Simulation summary

| compound | space group | system | theory | result |
|---|---|---|---|---|
| AlGeO3 | P-31m, no. 162 | (10-10) face, 4.2 Å thick layer | hybrid DFT (HSE06) | ⟨dNN⟩ 1.781 angstrom; distance between the top and bottom atomic planes of the slab 2.966 angstrom; separation of the closest pair of atoms 1.759 angstrom |
| Al2Au2BaMg | P-3m1, no. 164 | (11-20) face, 6.7 Å thick layer | DFT (r2SCAN) | ⟨dNN⟩ 2.773 angstrom; distance between the top and bottom atomic planes of the slab 4.811 angstrom; separation of the closest pair of atoms 2.522 angstrom |
| Br6InSnY | P312, no. 149 | (11-20) face, 14.8 Å thick layer | DFT (PBEsol) | ⟨dNN⟩ 2.780 angstrom; distance between the top and bottom atomic planes of the slab 13.78 angstrom; separation of the closest pair of atoms 2.664 angstrom |
| Ni2PPd | Cmcm, no. 63 | (0 0 1) face, 9.7 Å thick layer | DFT (r2SCAN) | ⟨dNN⟩ 2.245 angstrom; distance between the top and bottom atomic planes of the slab 8.668 angstrom; separation of the closest pair of atoms 2.146 angstrom |
| Co6Ti7 | R-3m, no. 166 | (10-11) face, 8.3 Å thick layer | DFT (r2SCAN) | ⟨dNN⟩ 2.401 angstrom; distance between the top and bottom atomic planes of the slab 7.589 angstrom; separation of the closest pair of atoms 2.344 angstrom |
| Fe3La2 | P-3m1, no. 164 | (10-10) face, 10.5 Å thick layer | DFT (PBEsol) | ⟨dNN⟩ 2.377 angstrom; distance between the top and bottom atomic planes of the slab 9.345 angstrom; separation of the closest pair of atoms 2.277 angstrom |
| Ag2AlCuSc4 | R-3m, no. 166 | (11-20) face, 7.1 Å thick layer | DFT (r2SCAN) | ⟨dNN⟩ 2.812 angstrom; distance between the top and bottom atomic planes of the slab 5.228 angstrom; separation of the closest pair of atoms 2.666 angstrom |
| MnP-type vanadium monosulfide | - | (1 1 0) face, 8.3 Å thick layer | DFT (r2SCAN) | ⟨dNN⟩ 2.277 angstrom; distance between the top and bottom atomic planes of the slab 8.358 angstrom; separation of the closest pair of atoms 2.215 angstrom |
| scandium digermanide | Cmcm, no. 63 | (1 0 0) face, 7.7 Å thick layer | DFT (PBEsol) | ⟨dNN⟩ 2.687 angstrom; distance between the top and bottom atomic planes of the slab 6.076 angstrom; separation of the closest pair of atoms 2.589 angstrom |
| Ag2AlBaSe4 | I222, no. 23 | (1 0 0) face, 10.4 Å thick layer | DFT (r2SCAN) | ⟨dNN⟩ 2.555 angstrom; separation of the closest pair of atoms 2.375 angstrom |
| Cd3Mg2SSe4 | R3m, no. 160 | (11-20) face, 6.3 Å thick layer | hybrid DFT (HSE06) | ⟨dNN⟩ 2.525 angstrom; distance between the top and bottom atomic planes of the slab 4.689 angstrom; separation of the closest pair of atoms 2.384 angstrom |
| delafossite CuO2Y | R-3m, no. 166 | (10-10) face, 6.1 Å thick layer | DFT (PBEsol) | ⟨dNN⟩ 1.863 angstrom; distance between the top and bottom atomic planes of the slab 5.699 angstrom; separation of the closest pair of atoms 1.736 angstrom |
| GeMnSc | I4/mmm, no. 139 | (0 0 1) face, 13.4 Å thick layer | DFT (PBEsol) | ⟨dNN⟩ 2.566 angstrom; distance between the top and bottom atomic planes of the slab 10.80 angstrom; separation of the closest pair of atoms 2.486 angstrom |
| RhPt2Ge4 | C2/m | (010) surface, 6.7 Å film | DFT (r2SCAN) | ⟨dNN⟩ 2.409 angstrom; distance between the top and bottom atomic planes of the slab 5.096 angstrom; separation of the closest pair of atoms 2.369 angstrom |
| CsPSSe2 | Immm, no. 71 | (1 1 0) face, 22.7 Å thick layer | hybrid DFT (HSE06) | ⟨dNN⟩ 2.464 angstrom; distance between the top and bottom atomic planes of the slab 20.63 angstrom; separation of the closest pair of atoms 2.125 angstrom |
| cobalt(II) chromate | Cmcm, no. 63 | (1 1 0) face, 13.4 Å thick layer | hybrid DFT (HSE06) | ⟨dNN⟩ 1.684 angstrom; distance between the top and bottom atomic planes of the slab 12.01 angstrom; separation of the closest pair of atoms 1.591 angstrom |
| Hf4Ru3Ir | I4/mmm | (100) surface, 6.8 Å film | DFT (r2SCAN) | ⟨dNN⟩ 2.740 angstrom; distance between the top and bottom atomic planes of the slab 4.613 angstrom; separation of the closest pair of atoms 2.674 angstrom |
| B2C2Sm | P4/mbm, no. 127 | (1 0 1) face, 7.6 Å thick layer | DFT (PBEsol) | ⟨dNN⟩ 1.704 angstrom; distance between the top and bottom atomic planes of the slab 6.480 angstrom; separation of the closest pair of atoms 1.454 angstrom |
| Au2Ga2Sb | P63/mmc | (0001) surface, 19.2 Å film | DFT (r2SCAN) | ⟨dNN⟩ 2.661 angstrom; distance between the top and bottom atomic planes of the slab 17.66 angstrom; separation of the closest pair of atoms 2.595 angstrom |
| Sc2NiAs | Amm2 | (010) surface, 5.5 Å film | DFT (r2SCAN) | ⟨dNN⟩ 2.550 angstrom; distance between the top and bottom atomic planes of the slab 3.950 angstrom; separation of the closest pair of atoms 2.445 angstrom |
| AuBaIn3 | I4mm, no. 107 | (1 0 0) face, 9.5 Å thick layer | DFT (r2SCAN) | ⟨dNN⟩ 2.931 angstrom; distance between the top and bottom atomic planes of the slab 7.487 angstrom; separation of the closest pair of atoms 2.756 angstrom |
| Ir3Ni | - | (100) film, about 8 Å thick, with Ru for the outermost Ir | DFT (PBEsol) | ⟨dNN⟩ 2.527 angstrom; separation of the outermost nuclei along the surface normal 5.474 angstrom; minimum distance d_min from a substitution site to any atom in the rest of the slab 2.532 angstrom |
| Ti2ZnAl | P4/mmm | (110) surface, 7.9 Å film | DFT (r2SCAN) | ⟨dNN⟩ 2.735 angstrom; distance between the top and bottom atomic planes of the slab 6.005 angstrom; separation of the closest pair of atoms 2.714 angstrom |
| YNiGe2 | Cmcm | (100) surface, 10.1 Å film | DFT (r2SCAN) | ⟨dNN⟩ 2.484 angstrom; distance between the top and bottom atomic planes of the slab 8.648 angstrom; separation of the closest pair of atoms 2.262 angstrom |